Relaxed structures from a DFT study of Ni(CH2CHCH2)2 adsorbed on Ni/Si-terminated NiSi(111) precovered with 1.7 CH2CHCH2 per nm²

They can include metastable forms and reference structures, such as a clean host or a free molecule. Learned potentials proposed many of the starting structures, and made any amorphous part.

A slab (C12H20Ni43Si48), relaxed in rev-vdW-DF2 with the first 51 atoms held:
123
Lattice="12.2077 0 0 -3.6401 9.4845 0 0 0 27.5" pbc="T T F"
Si 10.925 0.632 6
Si 5.643 3.794 6
Si 0.36 6.955 6
Ni 10.224 2.833 6.214
Ni 4.942 5.995 6.214
Ni -0.341 9.156 6.214
Si 5.426 0.475 6.349
Si 0.144 3.637 6.349
Si 7.069 6.798 6.349
Si 1.746 1.488 6.425
Si 8.671 4.65 6.425
Si 3.389 7.811 6.425
Ni 3.874 2.291 6.56
Ni -1.409 5.453 6.56
Ni 5.516 8.614 6.56
Si 8.455 1.331 6.774
Si 3.172 4.492 6.774
Si -2.11 7.654 6.774
Ni 6.365 2.25 7.511
Ni 1.083 5.412 7.511
Ni 8.008 8.573 7.511
Ni -0.119 1.743 7.78
Ni 6.806 4.905 7.78
Ni 1.523 8.066 7.78
Si 9.998 2.662 8.517
Si 4.716 5.824 8.517
Si -0.567 8.985 8.517
Ni 2.372 1.702 8.731
Ni 9.297 4.863 8.731
Ni 4.015 8.025 8.731
Si 6.102 0.357 8.942
Si 4.499 2.505 8.866
Si 0.82 3.518 8.942
Si -0.783 5.667 8.866
Si 7.745 6.68 8.942
Si 6.142 8.828 8.866
Ni 8.229 1.16 9.077
Ni 2.947 4.321 9.077
Ni -2.336 7.483 9.077
Si 0.603 0.2 9.291
Si 7.528 3.361 9.291
Si 2.246 6.522 9.291
Ni 10.721 1.119 10.028
Ni 5.438 4.28 10.028
Ni 0.156 7.441 10.028
Ni 4.236 0.612 10.296
Ni -1.046 3.773 10.296
Ni 5.879 6.934 10.296
Si 2.147 1.531 11.033
Si 9.072 4.692 11.033
Si 3.789 7.854 11.033
Ni 1.449 3.756 11.22
Ni 6.714 0.568 11.269
Ni 8.348 6.902 11.311
Si 8.855 1.325 11.429
Si 5.192 2.382 11.401
Si 3.572 4.5 11.425
Si -1.703 7.67 11.449
Si 6.811 8.712 11.438
Si -0.104 5.538 11.477
Ni 7.357 3.169 11.552
Ni 2.044 6.336 11.593
Ni -3.227 9.48 11.59
Si -0.253 2.232 11.655
Si 6.63 5.381 11.699
Si 1.316 8.554 11.781
Ni 9.767 3.072 12.588
Ni 4.463 6.259 12.581
Ni -0.802 9.451 12.688
Ni 3.343 2.574 12.815
Ni -2.02 5.679 12.89
Ni 4.941 8.943 12.861
Ni 5.882 2.526 13.536
Si 6.552 0.236 13.645
Si 1.328 3.383 13.594
Ni 7.39 8.734 13.634
Ni -0.359 1.736 13.721
Ni 0.567 5.586 13.687
Ni 6.42 5.078 13.835
Si -0.947 7.338 13.887
Si 7.961 3.516 13.986
Si 4.34 4.233 14.009
Si 2.662 6.696 14.022
Ni 1.088 8.262 13.973
Si -2.757 9.405 14.027
Si 9.703 1.126 14.059
Si -1.052 3.94 14.235
Si 8.285 6.571 14.179
Si 4.293 1.058 14.349
Si 5.77 7.251 14.25
Ni -1.231 8.763 15.524
C 3.534 6.341 15.75
C 9.54 2.061 15.802
C 8.225 2.818 15.781
C 3.783 4.827 15.776
H 1.741 1.884 15.871
H 7.359 2.16 15.948
C 10.698 3.091 15.939
C 4.816 7.166 15.927
H 2.867 4.286 16.059
C 8.726 6.473 16.097
H 9.078 5.442 16.239
H 4.57 8.208 16.195
C 4.362 1.299 16.265
H -0.584 2.6 16.284
H 4.472 2.365 16.531
H 8.182 3.624 16.535
H 4.573 4.568 16.506
H -0.749 6.201 16.453
H 2.793 6.624 16.521
H 5.292 0.791 16.567
C 1.887 1.063 16.581
H 9.594 1.323 16.624
H 7.755 6.565 16.611
H 10.435 3.834 16.716
H 5.439 6.75 16.74
C -2.508 7.419 16.713
C 3.17 0.676 16.928
C -1.145 7.138 16.855
H 1.03 0.838 17.219
H -2.944 8.211 17.329
H -0.554 7.57 17.662
H 3.328 0.124 17.86

A slab (C12H20Ni43Si48), relaxed in rev-vdW-DF2 with the first 51 atoms held:
123
Lattice="12.2077 0 0 -3.6401 9.4845 0 0 0 27.5" pbc="T T F"
Si 10.925 0.632 6
Si 5.643 3.794 6
Si 0.36 6.955 6
Ni 10.224 2.833 6.214
Ni 4.942 5.995 6.214
Ni -0.341 9.156 6.214
Si 5.426 0.475 6.349
Si 0.144 3.637 6.349
Si 7.069 6.798 6.349
Si 1.746 1.488 6.425
Si 8.671 4.65 6.425
Si 3.389 7.811 6.425
Ni 3.874 2.291 6.56
Ni -1.409 5.453 6.56
Ni 5.516 8.614 6.56
Si 8.455 1.331 6.774
Si 3.172 4.492 6.774
Si -2.11 7.654 6.774
Ni 6.365 2.25 7.511
Ni 1.083 5.412 7.511
Ni 8.008 8.573 7.511
Ni -0.119 1.743 7.78
Ni 6.806 4.905 7.78
Ni 1.523 8.066 7.78
Si 9.998 2.662 8.517
Si 4.716 5.824 8.517
Si -0.567 8.985 8.517
Ni 2.372 1.702 8.731
Ni 9.297 4.863 8.731
Ni 4.015 8.025 8.731
Si 6.102 0.357 8.942
Si 4.499 2.505 8.866
Si 0.82 3.518 8.942
Si -0.783 5.667 8.866
Si 7.745 6.68 8.942
Si 6.142 8.828 8.866
Ni 8.229 1.16 9.077
Ni 2.947 4.321 9.077
Ni -2.336 7.483 9.077
Si 0.603 0.2 9.291
Si 7.528 3.361 9.291
Si 2.246 6.522 9.291
Ni 10.721 1.119 10.028
Ni 5.438 4.28 10.028
Ni 0.156 7.441 10.028
Ni 4.236 0.612 10.296
Ni -1.046 3.773 10.296
Ni 5.879 6.934 10.296
Si 2.147 1.531 11.033
Si 9.072 4.692 11.033
Si 3.789 7.854 11.033
Ni 6.725 0.567 11.219
Ni 1.439 3.741 11.259
Ni 8.354 6.904 11.258
Si 8.853 1.346 11.416
Si -0.113 5.551 11.442
Si -1.709 7.666 11.418
Si 6.821 8.715 11.417
Ni 0.408 0.017 11.546
Si 5.195 2.374 11.474
Si 3.597 4.501 11.461
Ni 2.051 6.292 11.524
Ni 7.334 3.185 11.586
Si -0.287 2.229 11.736
Si 6.608 5.397 11.737
Si 1.35 8.534 11.807
Ni 9.754 3.095 12.598
Ni -0.808 9.416 12.605
Ni 4.445 6.279 12.706
Ni 3.319 2.628 12.844
Ni -2.002 5.765 12.831
Ni 4.972 8.927 12.815
Si 6.604 0.317 13.587
Si 1.239 3.478 13.65
Si 8.168 6.544 13.638
Ni 7.471 8.796 13.606
Ni 5.856 2.538 13.691
Ni 0.48 5.662 13.653
Si 2.519 6.611 13.807
Si 0.947 0.161 13.892
Ni -0.498 1.893 13.888
Ni 6.372 5.072 13.881
Si 7.96 3.544 14.037
Ni 1.121 8.315 14.011
Si 9.608 1.081 14.055
Si -1.027 7.441 14.071
Si 4.292 4.25 14.197
Si 4.203 1.046 14.281
Si -1.178 4.128 14.258
Si 5.82 7.327 14.301
Ni 2.01 1.758 14.976
C 9.017 1.682 15.804
C 8.816 3.205 15.773
C 4.065 0.007 15.945
C 10.116 4.007 15.95
C -1.545 7.983 15.872
C 3.617 4.293 16.038
H -2.622 7.846 16.048
H 0.941 8.494 16.041
H 8.072 1.179 16.066
C -1.079 9.411 16.118
H 2.929 5.145 16.15
C 5.489 7.475 16.2
H 9.882 5.04 16.259
H 4.873 8.38 16.332
C 2.968 3.034 16.517
H 8.084 3.515 16.54
H 0.946 3.75 16.484
H 4.898 6.61 16.53
H 9.78 1.389 16.55
H 4.515 4.493 16.646
H -0.998 7.292 16.552
H 4.593 0.65 16.667
C 1.595 2.893 16.684
H 10.754 3.558 16.732
C 6.775 7.571 16.946
H 7.288 8.539 16.895
H 3.626 2.319 17.015
H 2.207 0.308 17.088
H 1.181 2.134 17.351
C 7.361 6.56 17.602
H 6.892 5.574 17.664
H 8.322 6.683 18.103

A slab (C12H20Ni43Si48), relaxed in rev-vdW-DF2 with the first 51 atoms held:
123
Lattice="12.2077 0 0 -3.6401 9.4845 0 0 0 27.5" pbc="T T F"
Si 10.925 0.632 6
Si 5.643 3.794 6
Si 0.36 6.955 6
Ni 10.224 2.833 6.214
Ni 4.942 5.995 6.214
Ni -0.341 9.156 6.214
Si 5.426 0.475 6.349
Si 0.144 3.637 6.349
Si 7.069 6.798 6.349
Si 1.746 1.488 6.425
Si 8.671 4.65 6.425
Si 3.389 7.811 6.425
Ni 3.874 2.291 6.56
Ni -1.409 5.453 6.56
Ni 5.516 8.614 6.56
Si 8.455 1.331 6.774
Si 3.172 4.492 6.774
Si -2.11 7.654 6.774
Ni 6.365 2.25 7.511
Ni 1.083 5.412 7.511
Ni 8.008 8.573 7.511
Ni -0.119 1.743 7.78
Ni 6.806 4.905 7.78
Ni 1.523 8.066 7.78
Si 9.998 2.662 8.517
Si 4.716 5.824 8.517
Si -0.567 8.985 8.517
Ni 2.372 1.702 8.731
Ni 9.297 4.863 8.731
Ni 4.015 8.025 8.731
Si 6.102 0.357 8.942
Si 4.499 2.505 8.866
Si 0.82 3.518 8.942
Si -0.783 5.667 8.866
Si 7.745 6.68 8.942
Si 6.142 8.828 8.866
Ni 8.229 1.16 9.077
Ni 2.947 4.321 9.077
Ni -2.336 7.483 9.077
Si 0.603 0.2 9.291
Si 7.528 3.361 9.291
Si 2.246 6.522 9.291
Ni 10.721 1.119 10.028
Ni 5.438 4.28 10.028
Ni 0.156 7.441 10.028
Ni 4.236 0.612 10.296
Ni -1.046 3.773 10.296
Ni 5.879 6.934 10.296
Si 2.147 1.531 11.033
Si 9.072 4.692 11.033
Si 3.789 7.854 11.033
Ni 1.43 3.751 11.232
Ni 6.711 0.567 11.261
Ni 8.342 6.911 11.281
Si 8.858 1.339 11.413
Si 5.178 2.387 11.421
Si 3.564 4.491 11.426
Si -1.721 7.707 11.43
Si 6.812 8.716 11.414
Ni 7.343 3.157 11.522
Si -0.112 5.55 11.452
Ni 0.392 0.031 11.612
Ni 2.047 6.342 11.568
Si 6.644 5.37 11.729
Si -0.281 2.243 11.766
Si 1.302 8.552 11.773
Ni 9.773 3.084 12.632
Ni 4.459 6.25 12.577
Ni -0.827 9.47 12.706
Ni 3.324 2.586 12.837
Ni -2.03 5.734 12.838
Ni 4.921 8.918 12.811
Si 6.538 0.225 13.634
Ni 5.87 2.507 13.568
Si 1.279 3.378 13.607
Ni 0.594 5.645 13.632
Ni 7.367 8.736 13.593
Si 7.908 3.427 13.838
Ni -0.515 1.826 13.94
Ni 6.43 5.054 13.874
Si -0.967 7.36 13.877
Si 0.84 0.04 14.02
Si 4.323 4.251 14.02
Si 2.668 6.72 14.006
Ni 1.072 8.273 13.966
Si 9.537 1.114 14.058
Si 8.27 6.59 14.128
Si -1.062 4.125 14.244
Si 5.761 7.247 14.235
Si 4.261 1.054 14.352
Ni -1.261 8.793 15.5
C 3.514 6.364 15.74
C 3.742 4.847 15.776
C 9.531 1.41 15.949
C 10.885 2.083 15.902
C 4.802 7.181 15.912
H 1.742 1.885 16.048
H 2.814 4.321 16.05
C -1.291 3.587 16.079
C 8.627 6.514 16.064
H 8.899 5.464 16.242
H 4.552 8.223 16.172
C 4.395 1.315 16.257
H 9.587 0.424 16.438
H 8.716 2.002 16.392
H -0.835 6.207 16.397
H 5.359 0.859 16.531
H -0.548 1.544 16.453
H 4.455 2.388 16.507
H 4.519 4.581 16.518
H 2.774 6.664 16.505
H 7.642 6.68 16.527
H -0.386 3.906 16.621
H 10.033 3.982 16.606
C 1.948 1.031 16.7
H 5.42 6.77 16.732
C -2.585 7.429 16.686
C -1.224 7.142 16.807
C 3.251 0.642 16.945
H -3.002 8.221 17.313
H 1.147 0.752 17.388
H -0.629 7.558 17.619
H 3.47 0.025 17.821

A slab (C12H20Ni43Si48), relaxed in rev-vdW-DF2 with the first 51 atoms held:
123
Lattice="12.2077 0 0 -3.6401 9.4845 0 0 0 27.5" pbc="T T F"
Si 10.925 0.632 6
Si 5.643 3.794 6
Si 0.36 6.955 6
Ni 10.224 2.833 6.214
Ni 4.942 5.995 6.214
Ni -0.341 9.156 6.214
Si 5.426 0.475 6.349
Si 0.144 3.637 6.349
Si 7.069 6.798 6.349
Si 1.746 1.488 6.425
Si 8.671 4.65 6.425
Si 3.389 7.811 6.425
Ni 3.874 2.291 6.56
Ni -1.409 5.453 6.56
Ni 5.516 8.614 6.56
Si 8.455 1.331 6.774
Si 3.172 4.492 6.774
Si -2.11 7.654 6.774
Ni 6.365 2.25 7.511
Ni 1.083 5.412 7.511
Ni 8.008 8.573 7.511
Ni -0.119 1.743 7.78
Ni 6.806 4.905 7.78
Ni 1.523 8.066 7.78
Si 9.998 2.662 8.517
Si 4.716 5.824 8.517
Si -0.567 8.985 8.517
Ni 2.372 1.702 8.731
Ni 9.297 4.863 8.731
Ni 4.015 8.025 8.731
Si 6.102 0.357 8.942
Si 4.499 2.505 8.866
Si 0.82 3.518 8.942
Si -0.783 5.667 8.866
Si 7.745 6.68 8.942
Si 6.142 8.828 8.866
Ni 8.229 1.16 9.077
Ni 2.947 4.321 9.077
Ni -2.336 7.483 9.077
Si 0.603 0.2 9.291
Si 7.528 3.361 9.291
Si 2.246 6.522 9.291
Ni 10.721 1.119 10.028
Ni 5.438 4.28 10.028
Ni 0.156 7.441 10.028
Ni 4.236 0.612 10.296
Ni -1.046 3.773 10.296
Ni 5.879 6.934 10.296
Si 2.147 1.531 11.033
Si 9.072 4.692 11.033
Si 3.789 7.854 11.033
Ni 6.726 0.565 11.223
Ni 1.441 3.741 11.259
Ni 8.353 6.904 11.255
Si 8.854 1.343 11.42
Si -0.112 5.551 11.438
Si -1.709 7.667 11.415
Si 6.817 8.714 11.423
Ni 0.406 0.017 11.546
Si 5.197 2.373 11.475
Si 3.601 4.502 11.467
Ni 2.054 6.285 11.517
Ni 7.335 3.182 11.586
Si -0.286 2.23 11.735
Si 6.605 5.396 11.739
Si 1.349 8.533 11.804
Ni 9.758 3.098 12.594
Ni -0.811 9.416 12.603
Ni 4.446 6.282 12.722
Ni 3.32 2.625 12.842
Ni -2.002 5.764 12.826
Ni 4.969 8.929 12.832
Si 6.6 0.312 13.597
Ni 0.481 5.662 13.648
Si 8.166 6.548 13.626
Ni 7.469 8.796 13.613
Ni 5.859 2.537 13.694
Si 1.24 3.475 13.651
Si 2.509 6.632 13.783
Si 0.946 0.16 13.893
Ni -0.495 1.894 13.887
Ni 6.373 5.079 13.887
Si 7.964 3.554 14.03
Ni 1.105 8.321 14.007
Si 9.611 1.09 14.053
Si -1.034 7.437 14.069
Si 4.296 4.245 14.195
Si 4.202 1.048 14.282
Si -1.171 4.131 14.253
Si 5.812 7.342 14.322
Ni 2.013 1.753 14.98
C 9.026 1.703 15.793
C 8.823 3.223 15.766
C 10.122 4.024 15.944
C -1.549 7.973 15.874
C 0.424 9.476 15.937
C 3.573 4.302 16.012
H 0.94 8.477 16.027
H 8.09 1.189 16.056
H 2.82 5.101 16.071
H -2.628 7.843 16.052
C -1.078 9.4 16.119
H 9.896 5.06 16.248
C 5.568 7.392 16.246
H 3.38 7.128 16.364
H 9.794 1.409 16.533
C 2.977 3.024 16.507
H 8.088 3.529 16.533
H 0.941 3.701 16.519
H 5.866 6.378 16.576
H -1.002 7.28 16.551
H 6.324 8.09 16.645
H 4.599 0.63 16.658
C 1.61 2.856 16.706
H 10.757 3.574 16.729
H 4.426 4.588 16.65
C 4.21 7.723 16.761
H 3.665 2.329 16.994
H 2.216 0.295 17.091
H 1.224 2.09 17.381
C 3.926 8.671 17.662
H 2.901 8.846 17.995
H 4.706 9.293 18.107

A slab (C12H20Ni43Si48), relaxed in rev-vdW-DF2 with the first 51 atoms held:
123
Lattice="12.2077 0 0 -3.6401 9.4845 0 0 0 27.5" pbc="T T F"
Si 10.925 0.632 6
Si 5.643 3.794 6
Si 0.36 6.955 6
Ni 10.224 2.833 6.214
Ni 4.942 5.995 6.214
Ni -0.341 9.156 6.214
Si 5.426 0.475 6.349
Si 0.144 3.637 6.349
Si 7.069 6.798 6.349
Si 1.746 1.488 6.425
Si 8.671 4.65 6.425
Si 3.389 7.811 6.425
Ni 3.874 2.291 6.56
Ni -1.409 5.453 6.56
Ni 5.516 8.614 6.56
Si 8.455 1.331 6.774
Si 3.172 4.492 6.774
Si -2.11 7.654 6.774
Ni 6.365 2.25 7.511
Ni 1.083 5.412 7.511
Ni 8.008 8.573 7.511
Ni -0.119 1.743 7.78
Ni 6.806 4.905 7.78
Ni 1.523 8.066 7.78
Si 9.998 2.662 8.517
Si 4.716 5.824 8.517
Si -0.567 8.985 8.517
Ni 2.372 1.702 8.731
Ni 9.297 4.863 8.731
Ni 4.015 8.025 8.731
Si 6.102 0.357 8.942
Si 4.499 2.505 8.866
Si 0.82 3.518 8.942
Si -0.783 5.667 8.866
Si 7.745 6.68 8.942
Si 6.142 8.828 8.866
Ni 8.229 1.16 9.077
Ni 2.947 4.321 9.077
Ni -2.336 7.483 9.077
Si 0.603 0.2 9.291
Si 7.528 3.361 9.291
Si 2.246 6.522 9.291
Ni 10.721 1.119 10.028
Ni 5.438 4.28 10.028
Ni 0.156 7.441 10.028
Ni 4.236 0.612 10.296
Ni -1.046 3.773 10.296
Ni 5.879 6.934 10.296
Si 2.147 1.531 11.033
Si 9.072 4.692 11.033
Si 3.789 7.854 11.033
Ni 1.441 3.725 11.237
Ni 8.364 6.905 11.23
Ni 6.731 0.581 11.271
Si 8.878 1.345 11.429
Si 5.179 2.384 11.42
Si 3.572 4.497 11.428
Si -1.715 7.661 11.424
Si -0.091 5.536 11.469
Si 6.841 8.698 11.496
Ni 0.402 0.019 11.597
Ni 7.326 3.168 11.586
Ni 2.063 6.338 11.572
Si 6.66 5.396 11.729
Si 1.352 8.559 11.712
Si -0.329 2.233 11.771
Ni 9.762 3.144 12.565
Ni 4.503 6.243 12.577
Ni -0.843 9.415 12.596
Ni 3.308 2.585 12.814
Ni -1.971 5.783 12.848
Ni 4.942 8.9 12.842
Ni 5.756 2.409 13.632
Si 1.307 3.381 13.63
Si 8.211 6.639 13.644
Si 6.521 0.196 13.652
Ni 0.615 5.681 13.673
Ni 7.434 8.865 13.733
Ni 1.105 8.203 13.839
Ni 6.539 4.944 13.861
Si 9.51 1.191 14.012
Ni -0.577 1.955 13.951
Si 7.863 3.083 14.004
Si 4.366 4.247 14.025
Si 2.73 6.719 14.021
Si 0.998 0.384 14.051
Si -0.99 4.161 14.142
Si -0.97 7.404 14.106
Si 5.836 7.216 14.238
Si 4.094 0.926 14.257
C 3.58 6.361 15.749
C 1.868 0.044 15.785
C 3.75 4.834 15.764
C -1.589 8.004 15.835
C 3.181 0.828 15.948
C 4.909 7.111 15.921
H 2.798 4.337 16.01
H 9.435 4.731 15.986
H -2.538 7.506 16.091
H 4.724 8.152 16.228
H 2.971 1.867 16.255
H 7.85 0.846 16.374
H 1.141 0.373 16.549
H 5.802 2.479 16.505
H 4.503 4.528 16.512
H 2.866 6.684 16.529
H -0.837 7.708 16.59
H 3.822 0.378 16.726
H 5.526 6.638 16.705
H 7.47 5.737 17.041
H 10.752 2.962 17.081
C 9.259 4.527 17.053
C 7.964 1.037 17.447
Ni 8.013 3.06 17.438
C 6.055 2.565 17.569
C 8.087 5.064 17.639
C 9.975 3.47 17.657
H 8.718 0.438 17.959
C 6.9 1.609 18.178
H 5.345 3.119 18.186
H 10.068 3.402 18.746
H 8.006 5.189 18.725
H 6.911 1.534 19.272

A slab (C12H20Ni43Si48), relaxed in rev-vdW-DF2 with the first 51 atoms held:
123
Lattice="12.2077 0 0 -3.6401 9.4845 0 0 0 30" pbc="T T F"
Si 10.925 0.632 6
Si 5.643 3.794 6
Si 0.36 6.955 6
Ni 10.224 2.833 6.214
Ni 4.942 5.995 6.214
Ni -0.341 9.156 6.214
Si 5.426 0.475 6.349
Si 0.144 3.637 6.349
Si 7.069 6.798 6.349
Si 1.746 1.488 6.425
Si 8.671 4.65 6.425
Si 3.389 7.811 6.425
Ni 3.874 2.291 6.56
Ni -1.409 5.453 6.56
Ni 5.516 8.614 6.56
Si 8.455 1.331 6.774
Si 3.172 4.492 6.774
Si -2.11 7.654 6.774
Ni 6.365 2.25 7.511
Ni 1.083 5.412 7.511
Ni 8.008 8.573 7.511
Ni -0.119 1.743 7.78
Ni 6.806 4.905 7.78
Ni 1.523 8.066 7.78
Si 9.998 2.662 8.517
Si 4.716 5.824 8.517
Si -0.567 8.985 8.517
Ni 2.372 1.702 8.731
Ni 9.297 4.863 8.731
Ni 4.015 8.025 8.731
Si 6.102 0.357 8.942
Si 4.499 2.505 8.866
Si 0.82 3.518 8.942
Si -0.783 5.667 8.866
Si 7.745 6.68 8.942
Si 6.142 8.828 8.866
Ni 8.229 1.16 9.077
Ni 2.947 4.321 9.077
Ni -2.336 7.483 9.077
Si 0.603 0.2 9.291
Si 7.528 3.361 9.291
Si 2.246 6.522 9.291
Ni 10.721 1.119 10.028
Ni 5.438 4.28 10.028
Ni 0.156 7.441 10.028
Ni 4.236 0.612 10.296
Ni -1.046 3.773 10.296
Ni 5.879 6.934 10.296
Si 2.147 1.531 11.033
Si 9.072 4.692 11.033
Si 3.789 7.854 11.033
Ni 6.723 0.581 11.231
Ni 8.366 6.884 11.232
Ni 1.447 3.742 11.266
Si 8.851 1.338 11.426
Si 3.595 4.504 11.426
Si -0.108 5.546 11.426
Si -1.712 7.661 11.429
Si 5.199 2.374 11.498
Si 6.833 8.692 11.482
Ni 0.417 0.015 11.574
Ni 7.327 3.183 11.597
Ni 2.04 6.327 11.579
Si -0.292 2.235 11.714
Si 1.376 8.558 11.728
Si 6.596 5.397 11.778
Ni 9.721 3.096 12.599
Ni 4.486 6.305 12.552
Ni -0.785 9.408 12.581
Ni 3.297 2.584 12.839
Ni -1.983 5.751 12.818
Ni 4.953 8.944 12.858
Si 6.563 0.321 13.645
Ni 0.478 5.578 13.634
Si 8.216 6.561 13.627
Ni 5.788 2.551 13.733
Si 1.237 3.361 13.651
Ni 7.525 8.846 13.689
Ni -0.537 1.883 13.842
Ni 1.248 8.119 13.862
Si 1.079 0.388 14.034
Si 4.217 4.358 14.022
Ni 6.339 5.126 13.958
Si 2.589 6.274 13.961
Si -0.92 7.41 14.026
Si 9.59 1.092 14.105
Si 7.925 3.567 14.05
Si 4.187 0.904 14.239
Si 5.901 7.329 14.203
Si -1.186 4.095 14.258
C 1.945 0.033 15.761
C 8.972 1.697 15.834
C 8.793 3.222 15.785
C -1.522 7.991 15.767
C 3.27 0.795 15.928
C 10.108 4.004 15.948
H -2.472 7.496 16.023
H 8.023 1.201 16.085
H 3.082 1.838 16.238
H 9.901 5.043 16.257
H 1.23 0.348 16.544
H 8.066 3.555 16.549
H -0.77 7.673 16.512
H 9.725 1.398 16.587
H 3.902 0.324 16.702
H 10.748 3.548 16.725
H 8.067 7.699 18.501
H 7.888 5.879 18.741
C 8.494 6.772 18.901
C -2.315 6.641 19.077
H -1.89 5.633 19.165
H -1.779 8.756 19.168
C -1.536 7.741 19.502
H -0.499 7.584 19.801
Ni 9.108 7.378 20.719
H 6.515 7.205 21.627
C 7.548 7.032 21.927
H 7.77 6.016 22.272
H 7.925 9.136 22.271
C 8.337 8.124 22.36
C -2.475 7.979 22.533
H -1.858 8.864 22.687
H -2.055 7.043 22.916

A slab (C12H20Ni43Si48), relaxed in rev-vdW-DF2 with the first 51 atoms held:
123
Lattice="12.2077 0 0 -3.6401 9.4845 0 0 0 30" pbc="T T F"
Si 10.925 0.632 6
Si 5.643 3.794 6
Si 0.36 6.955 6
Ni 10.224 2.833 6.214
Ni 4.942 5.995 6.214
Ni -0.341 9.156 6.214
Si 5.426 0.475 6.349
Si 0.144 3.637 6.349
Si 7.069 6.798 6.349
Si 1.746 1.488 6.425
Si 8.671 4.65 6.425
Si 3.389 7.811 6.425
Ni 3.874 2.291 6.56
Ni -1.409 5.453 6.56
Ni 5.516 8.614 6.56
Si 8.455 1.331 6.774
Si 3.172 4.492 6.774
Si -2.11 7.654 6.774
Ni 6.365 2.25 7.511
Ni 1.083 5.412 7.511
Ni 8.008 8.573 7.511
Ni -0.119 1.743 7.78
Ni 6.806 4.905 7.78
Ni 1.523 8.066 7.78
Si 9.998 2.662 8.517
Si 4.716 5.824 8.517
Si -0.567 8.985 8.517
Ni 2.372 1.702 8.731
Ni 9.297 4.863 8.731
Ni 4.015 8.025 8.731
Si 6.102 0.357 8.942
Si 4.499 2.505 8.866
Si 0.82 3.518 8.942
Si -0.783 5.667 8.866
Si 7.745 6.68 8.942
Si 6.142 8.828 8.866
Ni 8.229 1.16 9.077
Ni 2.947 4.321 9.077
Ni -2.336 7.483 9.077
Si 0.603 0.2 9.291
Si 7.528 3.361 9.291
Si 2.246 6.522 9.291
Ni 10.721 1.119 10.028
Ni 5.438 4.28 10.028
Ni 0.156 7.441 10.028
Ni 4.236 0.612 10.296
Ni -1.046 3.773 10.296
Ni 5.879 6.934 10.296
Si 2.147 1.531 11.033
Si 9.072 4.692 11.033
Si 3.789 7.854 11.033
Ni 6.721 0.58 11.231
Ni 8.366 6.882 11.231
Ni 1.447 3.743 11.266
Si 8.851 1.336 11.427
Si 3.596 4.505 11.429
Si -0.108 5.546 11.427
Si -1.713 7.661 11.427
Si 5.199 2.375 11.496
Si 6.833 8.689 11.483
Ni 0.417 0.015 11.572
Ni 7.329 3.181 11.596
Ni 2.041 6.327 11.577
Si -0.291 2.236 11.715
Si 1.375 8.558 11.73
Si 6.594 5.396 11.78
Ni 9.724 3.096 12.596
Ni 4.484 6.306 12.553
Ni -0.787 9.406 12.583
Ni 3.299 2.585 12.838
Ni -1.983 5.752 12.819
Ni 4.953 8.943 12.859
Si 6.563 0.32 13.646
Ni 0.477 5.58 13.635
Si 8.213 6.564 13.625
Ni 5.789 2.553 13.73
Si 1.239 3.361 13.652
Ni 7.526 8.844 13.692
Ni -0.535 1.882 13.842
Ni 1.246 8.118 13.864
Si 1.076 0.382 14.037
Si 7.927 3.571 14.045
Si 4.217 4.358 14.029
Ni 6.338 5.13 13.96
Si 2.589 6.274 13.963
Si -0.924 7.411 14.028
Si 9.59 1.093 14.103
Si 4.187 0.907 14.237
Si 5.895 7.332 14.213
Si -1.184 4.094 14.256
C 1.945 0.035 15.764
C 8.966 1.698 15.829
C 8.791 3.223 15.78
C -1.522 7.992 15.776
C 3.269 0.799 15.923
C 10.108 4 15.946
H -2.473 7.498 16.029
H 8.013 1.204 16.075
H 3.08 1.843 16.225
H 9.904 5.039 16.253
H 1.234 0.354 16.548
H 8.063 3.556 16.542
H -0.763 7.675 16.516
H 9.713 1.397 16.585
H 3.904 0.339 16.701
H 10.745 3.542 16.724
H 3.135 4.107 18.198
H 5.107 5.594 18.4
C 4.051 3.715 18.658
C 5.146 4.594 18.836
H 6.154 4.198 19.002
H 3.06 1.915 19.356
C 3.984 2.496 19.373
H 4.894 1.92 19.575
Ni 4.25 4.095 20.572
H 4.945 6.527 21.668
C 4.996 5.454 21.851
H 6.002 5.058 22.025
C 3.831 3.365 22.402
C 3.863 4.78 22.363
H 2.918 5.329 22.449
H 4.741 2.797 22.622
H 2.896 2.855 22.637
